Compound  Symmetry  Case  Functional  V/N [Å³ per atom]
Sr<sub>2</sub>RuTaO<sub>6</sub>  P4/mmm, No. 123  uniaxial [110] strain of +1.5%  DFT-PBEsol  12.5
ordered In<sub>0.5</sub>Ga<sub>0.5</sub>Se<sub>0.75</sub>Te<sub>0.25</sub>  P3m1, No. 156  (0001) in-plane biaxial strain of +0.5%  DFT (LDA)  27.6